Simulation summary

| crystal | symmetry | functional | result |
|---|---|---|---|
| Hg$_2$GeSe$_4$ | No. 82 | HSE06 + SOC | undoped conductivity over relaxation time (a, 600 K) 5.1e-05 ×10¹⁸ per Ω m s; undoped conductivity over relaxation time (a, 900 K) 0.0043 ×10¹⁸ per Ω m s; undoped conductivity over relaxation time (c, 600 K) 4.5e-05 ×10¹⁸ per Ω m s; undoped conductivity over relaxation time (c, 900 K) 0.0037 ×10¹⁸ per Ω m s |
| MnS$_2$O$_6$F$_2$ | No. 147 | r2SCAN+U+rVV10 and HSE06 | strongest infrared line 1247 cm-1; strongest infrared line's intensity 3318 km/mol; total infrared intensity 5317 km/mol; highest polar longitudinal frequency 1343 cm-1 |